Calculated properties

| compound | symmetry | case | theory | remark | result |
|---|---|---|---|---|---|
| Ba2BN2F | Pnma | point defect H_i, in the growth that favours it most | r2SCAN with HSE06 band edges | - | defect formation energy of the +1 charge state for E_F at the valence band edge -0.84 eV; defect formation energy of the 0 charge state for E_F at the valence band edge 2.03 eV; defect formation energy of the -1 charge state for E_F at the valence band edge 3.55 eV |
| CsCl-type LaMg | - | (111) facet, top layer a half layer of Mg, then La | DFT (r2SCAN) | - | E_surf 0.96 J/m² |
| wurtzite gallium(III) nitride | - | As_N-Zn_Ga associate | hybrid DFT (HSE06) | As_N–Zn_Ga can rearrange into a lower defect | complex binding energy (positive if bound) for Fermi level in the middle of the gap 0.11 eV; complex binding energy (positive if bound) for Fermi level at the conduction band minimum 0.11 eV; complex binding energy (positive if bound) for neutral defects 1.23 eV |
| Ba8Al10O5(BO3)12 | P-1 | point defect Mg_Al, site 2i at 0.4 0.37 0.19 | r2SCAN with HSE06 band edges | further charges may be stable | spectral width of the emission at T = 300 K (e⁻ capture, initial q = 0) 0.91 eV |
| barium hafnium fluoride BaHf2F11 | Ibam | (010) facet, top layer F, then 2 F | DFT (r2SCAN) | - | E_surf 0.29 J/m² |
| LaV0.625Ti0.375O3 | P21/c | random alloy | r2SCAN+U | - | heat of formation -3.39 eV atom⁻¹ |
| KNOF2 | Pnma | neutral F vacancy, F-rich | DFT (r2SCAN) | - | unrelaxed E_form 3.38 eV; change in total magnetic moment 1 μ_B |
| neodymium tantalum oxide Nd3TaO7 | C2221 | (001) facet, top layer Nd2O3, then O, from the bulk band edges | DFT (r2SCAN) | 4f levels left out | VBM depth below vacuum 4.43 eV |
| Al4SiO8 | C2/m | (20-1) surface, ending in O over Al, from the bulk band edges | DFT (r2SCAN) | - | VBM depth below vacuum 9.48 eV |
| CuGa2AsS2 | I-4m2 | point defect F_S, in the growth that favours it most | r2SCAN with HSE06 band edges | further charges may be stable | defect formation energy at mid-gap 1.52 eV |
| Li2TiF6 | P42/mnm | (101) surface, ending in LiF over F | DFT (r2SCAN) | - | E_surf 0.33 J/m² |
| alpha-aluminium oxide | R-3c | C_O-Zr_Al associate | DFT (r2SCAN) | C_O–Zr_Al(+7) has rearranged away from the named sites; C_O–Zr_Al(+7) may not be converged; the host may rearrange around C_O–Zr_Al(+7); C_O(+6) may not be converged | complex binding energy (positive if bound) for (C_O-Zr_Al) (q = +7) formed from C_O (q = +6) + Zr_Al (q = +1) -2.65 eV |
| cubic strontium manganese trioxide | - | (211) facet, top layer a half layer of O, then SrMnO, from the bulk band edges | hybrid DFT (HSE06) | - | electron affinity χ 4.89 eV |
| CeFe2Al10 | Cmcm | (111) surface, ending in Al over Al and Al | DFT (r2SCAN) | - | work function 4.38 eV |
| NaY(PO4)F | C2/m | interstitial O | r2SCAN with HSE06 band edges | further charges may be stable | E(2+/+) - E_VBM 0.59 eV; E_CBM - E(2+/+) 6.93 eV; E(+/0) - E_VBM 1.20 eV; E_CBM - E(+/0) 6.32 eV; E(0/2−) - E_VBM 3.65 eV; E_CBM - E(0/2−) 3.87 eV |
| magnesium zinc oxide MgZn2O3 | Cc | point defect Vac_O (q = 0), site 4a at 0.37 0.08 0.13, O-rich | DFT (r2SCAN) | - | unrelaxed E_form 4.88 eV; change in total magnetic moment 0.0 μ_B |
| calcium platinum phosphide CaPtP | Pmc21 | (001) facet, top layer Ca, then P and, on the other side, top layer Ca, then Pt | DFT (r2SCAN) | - | average surface energy 1.41 J/m²; isotropic part of the mean tensile surface stress 0.6 N/m |
| half-Heusler TaPtGa | - | point defect Ge_Ga | r2SCAN with HSE06 band edges | further charges may be stable | E(+/0) - E_VBM 1.62 eV; E_CBM - E(+/0) 0.01 eV |
| silver magnesium indium fluoride AgMgInF6 | P42nm | point defect Al_Mg | r2SCAN with HSE06 band edges | further charges may be stable | number of unpaired electrons (q = +1) 0.00; number of unpaired electrons (q = 0) 1 |
| tetragonal YOF | P4/nmm | (100) surface, ending in YOF over YOF, from the bulk band edges | hybrid DFT (HSE06) | - | electron affinity χ -0.20 eV |
| LiTlHPO3 | C2 | N on O's site, site 4c at 0.15 0.56 0.59, in equilibrium with the phases into which the crystal would decompose | r2SCAN+rVV10 with HSE06 band edges | further charges may be stable | defect formation energy of the +1 charge state for E_F at the valence band edge 2.32 eV; defect formation energy of the 0 charge state for E_F at the valence band edge 3.57 eV; defect formation energy of the -1 charge state for E_F at the valence band edge 5.45 eV |
| Ba2ScO3F | I4mm | Ba on Sc's site | r2SCAN with HSE06 band edges | further charges may be stable | zero-phonon line energy E_ZPL for capture of an electron by the defect with charge 0 3.68 eV; d_FC (electron capture, initial charge state 0) 0.72 eV; average phonon energy ⟨ħω⟩ for electron trapping at a defect of charge 0 48 meV; Huang–Rhys factor (lower bound) for electron capture in the 0 charge state 15.2; classical energy barrier to non-radiative electron capture by the defect in charge state 0 3.05 eV; emission maximum assuming radiative electron capture by a center of charge 0 2.96 eV |
| LaSi2P6 | Cmc21 | point defect C_P, site 4a at 0 0.16 0.72 | r2SCAN with HSE06 band edges | - | E(0/−) - E_VBM 0.43 eV; E_CBM - E(0/−) 1.03 eV |
| C2H4LiO5P | P21/c | (001) facet, top layer H, then LiO, from the bulk band edges | r2SCAN+rVV10 | - | VBM depth below vacuum 7.24 eV |